Simulation summary

| formula | symmetry | case | method | remark | result |
|---|---|---|---|---|---|
| amorphous Ga2O3 | - | O atom (bonded to 3 Ga; 2.64 Å from the defect) at interstitial H (charge +1; as a hydroxyl; nearest metals Ga at 2.3 Å, Ga at 2.3 Å, Ga at 2.5 Å, Ga at 2.5 Å and Ga at 3.1 Å) | r2SCAN meta-GGA | not checked against measurements; a learned potential made the glass; without the cell's charged background, about 0.2 eV higher per unit of positive charge; with the core hole its sign may differ | O 1s binding energy shift in the initial-state approximation, relative to the O mean in the pristine film 0.12 eV; initial-state O 1s core-level binding energy shift relative to the same atom in the defect-free structure -0.07 eV |
| surface reaction Mo(C6H6)2* → Mo(C6H6)* + C6H6* on tetragonal MoSi2(110) (Mo/Si termination) | - | - | harmonic transition-state theory on optB88-vdW//rev-vdW-DF2 | the same calculation in rev-vdW-DF2 missed its lab check on barriers; DFT didn't follow the whole path | log10 of the forward rate constant in s⁻¹ at 200 °C -0.5; log10 of the forward rate constant in s⁻¹ at 300 °C 1.8; log10 of the forward rate constant in s⁻¹ at 400 °C 3.4; lg(k_rev/s⁻¹) at 300 °C, site-normalised, unit coverages -16.4; log10 of the reaction probability per gas-surface collision at 300 °C -6.3 |
| bare InSb(110) | - | reaction GaCl(g) → GaCl* (adsorption of a growth species), surface supercell of 1.80 nm² | HSE06-D3(BJ)//r2SCAN+rVV10 | not checked against measurements | adsorption energy E(surface + adsorbate) − E(surface) − E(free adsorbate) -1.35 eV |
| amorphous ternary oxide containing gallium and zinc in a mole ratio of 2 to 1 | - | Ga atom (neighbours O at 1.83, 1.85 and 1.85 Å; nearest metal Ga at 2.81 Å; 3.41 Å from the defect) with the most spin in its sphere at an O vacancy holding one H (charge 0; as H on metal; the missing O was bonded to 2 Ga and 1 Zn; nearest metals Ga at 1.6 Å, Zn at 1.8 Å, Ga at 3.0 Å, Zn at 3.3 Å and Ga at 3.4 Å) | r2SCAN meta-GGA | a learned potential made the glass; this form is never the stable one in HSE06 | Ns↑ − Ns↓ in the atom's PAW sphere 0.073 electrons; p-projected spin density integrated over the atomic PAW sphere 0.092 electrons; net spin of d character in the atom's projector augmented-wave sphere 0.013 electrons |
| metathesis reaction RhHCl2 + SiH4 → RhH2Cl + SiH3Cl in the gas phase | - | - | ωB97X-D3(BJ) | - | activation entropy ΔS‡ at 298 K and 1 bar relative to the separated reactants, singlet path -152.8 J/(mol K); change in zero-point energy from the separated reactants to the singlet-path transition state 9.2 kJ/mol |
| transfer of one iodine atom from CH3CH2I* to the surface, leaving C2H5*, on Rh(111) initially covered with 1.9 Cp rings/nm² | - | A = 1.57 nm² | rev-vdW-DF2 | not checked against measurements | reaction energy relative to isolated adsorbed species, without coadsorbate interactions -1.32 eV |
| ZnTe | - | Cu incorporated on the Zn sublattice, spin state with total moment 1 μB for defect charge 0 and 0 μB for defect charge -1 | HSE06 hybrid DFT | from an extrapolated curve; such values missed their lab check | Franck–Condon relaxation energy in charge state 0 after a vertical transition from charge state -1 0.08 eV; SHR in charge state 0, from the geometry of charge state -1 5.6 |
| 2-atom Ti cluster on TiN(111) terminated by a complete NH layer at the positions of the next N layer | - | most stable isomer identified, with any surface reaction | DFT (PBEsol) | the same calculation in r2SCAN+rVV10 missed its lab check; it reacts with the surface, and a lower structure may well be missing; an idealized termination | energy released per atom when isolated adatoms aggregate into the cluster (positive if exothermic) 0.02 eV; formation energy per atom relative to the bulk metal -0.98 eV |
| amorphous In-Ga-Zn oxide (In:Ga:Zn = 1:2:1) | - | Ga atom (bonded to 4 O and 1 H; to 4 O without the defect; 2.20 Å from the defect) at an O vacancy with one H 3.5 Å away (charge -1; as H on metal; the missing O was bonded to 1 In and 2 Ga; the metals nearest to the vacant site are In at 1.5 Å, Ga at 1.7 Å, In at 2.6 Å, Ga at 2.9 Å and Ga at 3.2 Å) | LAK on r2SCAN geometries | such values missed their lab check; a learned potential made the glass; metals trap two of the electrons, and in HSE06 such forms are almost never as stable as charge +1 | ⁷¹Ga quadrupolar coupling constant C_Q 27.9 MHz |
| first transition state in the aqueous cleavage of the Si-O bond of SiH2(SiH3)-OH (a cluster model of silicon) by OH⁻ | - | 3 further explicit waters, etchant at 1 mol/L, associative path; at this point: Si-O forms | ωB97M-V/SMD//B3LYP-D4 | - | Si–O(leaving group) Wiberg bond index 0.76; IAO charge on the central Si atom 0.88 e; IAO atomic charge on the departing O atom -0.93 e; Wiberg bond index of the forming Si–O bond 0.10 |
| Mn_Si at the CoSi2(111) (Si-terminated)/TaN(0001) (WC-type, N-terminated) coincidence interface | - | solute coverage 1 atom per 0.86 nm², 7:12 coincidence cell, 10.9° rotation, TaN strained -2.2% and -2.2% | RPBE | not checked against measurements; an idealized interface, with no sites tried inside the TaN; a lower structure may exist; the clean interface may be only metastable | minimum segregation energy over all sites, relative to a substitutional site in bulk CoSi2 (negative if bound) -0.67 eV |
| α-cristobalite SiO2(101) with a single-silanol surface concentration of 4.9 × 10¹⁴ cm⁻² | - | reaction O-Al(OMe)2* + H2O → O-Al(OH)(OMe)* + MeOH (co-reactant's ligand exchange; following O-H* + Al(OMe)3 → O-Al(OMe)2* + MeOH; the grafted Al is bonded to one O and one OH of the surface), simulation cell of area 1.63 nm² | r2SCAN+rVV10 | - | d(Al–O) of the new bond in the product 1.68 Å; d(H–O) of the new bond in the product 0.98 Å |
| monoclinic HfO2 | P21/c | Ca on Hf's site next to Sn on Hf's site, charge -2, atom: Ca with 7 O at 2.21 to 2.43 Å, part of the defect | r2SCAN ΔSCF | such values missed their lab check, which had only other elements | Ca 2p core-level binding energy shift relative to substitutional Ca on the Hf site in charge state -2 0.10 eV; initial-state contribution to the Ca 2p core-level shift relative to substitutional Ca on the Hf site in charge state -2 0.10 eV; final-state component of the Ca 2p CLS (vs. Ca_Hf with q = -2) 0.00 eV |
| the reaction CH2CHCHC* → CHCHCHC* + H* on Ni/Si-terminated NiSi(010) (axes b < a < c) | - | - | optB88-vdW//rev-vdW-DF2 | not checked against measurements; the surface itself rearranges | reaction energy relative to isolated adsorbed species, without coadsorbate interactions -0.07 eV |
| gaseous CI3 | - | name: triiodomethyl radical | G0W0@ωB97X-D3(BJ)//ωB97X-D3(BJ) | not checked against measurements | binding energy of occupied level 1, counted from the highest, with levels of like energy grouped 7.8 eV; binding energy of occupied level 2, counted from the highest, with levels of like energy grouped 9.5 eV; binding energy of occupied level 3, counted from the highest, with levels of like energy grouped 9.9 eV; binding energy of occupied level 4, counted from the highest, with levels of like energy grouped 10.3 eV; binding energy of occupied level 5, counted from the highest, with levels of like energy grouped 11.8 eV; binding energy of occupied level 6, counted from the highest, with levels of like energy grouped 12.9 eV |
| amorphous ternary oxide containing gallium and zinc in a mole ratio of 1 to 2 | - | O atom (bonded to 2 Ga and 1 Zn; 3.68 Å from the defect) at interstitial H (charge -1; as a hydroxyl; nearest metals Zn at 2.3 Å, Zn at 2.4 Å, Zn at 2.4 Å, Zn at 2.7 Å and Ga at 2.9 Å) | HSE06 on r2SCAN geometries | such values missed their lab check; a learned potential made the glass; it may ionize in a larger cell; metals trap two of the electrons, and in HSE06 such forms are almost never as stable as charge +1; includes a lasting rearrangement of the glass | ¹⁷O quadrupole coupling constant (C_Q) 5.08 MHz |
| P21/c HfO2 co-doped with 12.5% V on the cation sublattice and 6.25% N on the anion sublattice | - | zero stress, one Hf28V4O60N4 special quasirandom structure (SQS) | r2SCAN+rVV10 | - | mean Z* of V 4.68 e; mean Z* of Hf 5.24 e; mean Z* of O -2.61 e; mean Z* of N -2.28 e |
| SiMe4 adsorbed on chlorinated rutile TiO2(110), with 2.6 terminal Cl and 2.6 bridging Cl per nm² | - | non-dissociative adsorption, θ = 0.87 nm⁻² | RPBE-D3//r2SCAN+rVV10 | not checked against measurements; depends on the slab's thickness; at best metastable, as a reacted form is lower in r2SCAN+rVV10 | binding energy to the surface (negative if bound) -0.67 eV |
| Hf0.5Zr0.5O2:(Mg,Ta) in the polar Pca2₁ phase, on 3.12% and 6.25% of cation sites respectively | - | zero stress, one Zr15Hf14Ta2MgO64 special quasirandom structure (SQS) | r2SCAN+rVV10 | - | ρ 8.230 g/cm^3; effective IR-active phonon frequency 308 cm-1 |
| melt-quenched amorphous InGaZnO4 (quench rate 270 K/ps) | - | O atom (of a hydroxyl; neighbours Zn at 2.09 Å (which has 4 O), In at 2.28 Å (6 O), In at 2.52 Å (6 O); H at 0.977 Å; 0.98 Å from the defect) at interstitial H (charge +1; as a hydroxyl; nearest metals Zn at 2.4 Å, Zn at 2.6 Å, In at 2.7 Å, Ga at 3.0 Å and In at 3.0 Å) | r2SCAN with half a core hole | such values missed their lab check; a learned potential made the glass; includes a lasting rearrangement of the glass | change in oxygen K-edge X-ray absorption onset energy from that of the same atom without the defect 1.33 eV; O K-edge absorption centroid shift relative to the same atom without the defect 1.02 eV |
| γ-InSe (R3m) with Br on 2% of the Se sites (3.4×10²⁰ cm⁻³) | - | bulk layered crystal, periodic array of neutral dopants, site beside 3 In (in its layer's upper half, along z), at the undoped r2SCAN+rVV10 lattice, site symmetry 3m, no spin-orbit coupling | r2SCAN on r2SCAN+rVV10 geometries | the same calculation in HSE06 missed its lab check; another form is close in energy, and other methods may prefer it | free-carrier optical mass for light polarised along c (rigid-band host, equal electron concentration) 0.295 m0; rigid-band optical mass m*_opt perpendicular to c of the undoped crystal at matched electron density 0.325 m0 |
| HfF4(100) slab | - | ligand transfer F* + SiCl4 → Cl* + SiFCl3, which hands Cl to a top Hf atom (originally bonded to 6 F; already with 2 Cl in place of as many F), cell area 1.52 nm² | transition-state theory on r2SCAN+rVV10 | this method missed its lab check on barriers | log10(rate/s⁻¹) per free site, from the gas at 1 Torr and 150 °C -11.5; log10(rate/s⁻¹) per free site, from the gas at 1 Torr and 250 °C -9.3; log10(rate/s⁻¹) per free site, from the gas at 1 Torr and 350 °C -7.7; log10 of the rate constant (s⁻¹) from the adsorbed state at 150 °C -4.4; log10 of the rate constant (s⁻¹) from the adsorbed state at 250 °C -1.5; log10 of the rate constant (s⁻¹) from the adsorbed state at 350 °C 0.5 |
| the aqueous cleavage of the In-P bond of In(OH)2(H2O)-PH2 (a cluster model of InP) by acid hydrolysis with H3O⁺ | - | 3 further explicit waters, etchant at 1 mol/L, hydrolysis | B3LYP-D4/C-PCM | this method missed its lab check; the metal has fewer neighbors than in many solids, so may react far more easily than its film; the metal may hold too few waters; ωB97M-V's barriers on metals are below measured ones | Gibbs free energy rise ΔG (25 °C, between the two barrier-defining points of ωB97M-V) 83.6 kJ/mol |
| pristine (110) facet of Cu | - | ordered monolayer of the amine C6H7N (R-NH2 → RNH2*, R = phenyl), 2-molecule cell, 4.46 molecules/nm² | BEEF-vdW on rev-vdW-DF2 geometries | not checked against measurements | substrate workfunction (WF) before SAM deposition 4.66 eV |
| H–Si(111) (one Si–H bond per surface Si) | - | band of the antisymmetric Si-C stretch of CH3 bonded to Si (mixed with the rock of CH3 bonded to Si; 2 modes per cell) at the reacting site after the step Si-H* + SiMe3(NMe2) → Si-SiMe3* + HNMe2, simulation cell of 1.2 nm² | rev-vdW-DF2 | the product may have lower forms | intensity-weighted mean harmonic frequency 675 cm-1 |
| Ti-doped polar orthorhombic Hf0.25Zr0.75O2 (Pca2₁) with Ti on 3.12% of cation sites | - | σ = 0, Zr24Hf7TiO64 SQS (one configuration), monodomain, direction 1 = longest axis, direction 3 = +P defined from the fluorite structure | r2SCAN meta-GGA | not checked against measurements | d33 piezoelectric coefficient -2.2 pm/V; d31 piezoelectric coefficient -6.3 pm/V; d32 piezoelectric coefficient -3.0 pm/V; d15 piezoelectric coefficient -5.7 pm/V; d24 piezoelectric coefficient 7.7 pm/V; film piezoelectric modulus d33,f under substrate clamping, along c -4.52 pm/V |
| AlAs | F-43m | in compression along [111], other stresses relaxed | r2SCAN meta-GGA | - | (V − V0)/V0 at 12% strain in compression -6.9 %; (V − V0)/V0 at 14% strain in compression -8.0 %; (V − V0)/V0 at 16% strain in compression -9.1 %; (V − V0)/V0 at 18% strain in compression -10.3 % |
| RhAl | Pm-3m | vacancy-assisted Sc migration, replacing rhodium, with a rhodium-site vacancy as its partner | r2SCAN meta-GGA | not checked against measurements; an upper bound; activation energies built on it missed their lab check | 3D migration barrier 3.84 eV; maximum saddle-point energy of the dopant-moving jumps, with the lowest dopant–vacancy pair as zero 1.85 eV |
| monoclinic (P21/c) ZrO2 with Ba on 6.25% of the cation sites and compensating vacancies on 3.12% of the O sites | - | clamped to the polar phase's (001) plane at 0% biaxial strain, in its own lowest orientation, one quasi-random Zr30Ba2O62 cell | HSE06 on r2SCAN+rVV10 geometries | not checked against measurements | HOMO energy relative to the polar Pca2_1 film, anion-aligned -0.08 eV; E_CBM − E_CBM(polar Pca21 film), aligned at the anions 0.03 eV |
| bare W(110) | - | C atom (in C4H10O2P; bonded to 2 H, C and P) of reacted BuPO3H2 (split into C4H10O2P (on W) and OH (on W)), coverage 0.67 per nm² | r2SCAN on r2SCAN+rVV10 geometries | other products may be lower | ground-state partial charge on C from Bader analysis -0.56 e; Bader charge of C with the core hole (hole charge included) -1.31 e; Bader electrons gained by the adsorbate upon core-hole creation (overestimates the charge transfer) 0.57 |
| OH⁻-mediated Si–O bond scission in the SiO2 model cluster SiF3-OSiH3 in water | - | with 2 extra explicit water molecules and 1 M etchant, via an associative route | r2SCAN-D4/SMD//B3LYP-D4 | this method missed its lab check; no saddle was found, so a constrained structure stands in for it | ΔG‡(TS1) vs. separated reactants (Si–O formation + H transfer, 25 °C) 28.3 kJ/mol |
| NH2/NH-terminated β-Si3N4(0001) (6.0 NH2 nm⁻², 6.0 NH nm⁻²) | - | band of the rock of CH2 bonded to two C (the higher in wavenumber of 2 such; one mode per cell) at the reacting site after the step Ru(chd)(CO)3 → Ru(chd)(CO)2* + CO (chd = 1,3-cyclohexadiene), simulation cell of 1.5 nm² | DFT (PBEsol) | such values missed their lab check in r2SCAN+rVV10; the product may have lower forms | harmonic vibrational wavenumber ν̃ 1001 cm-1 |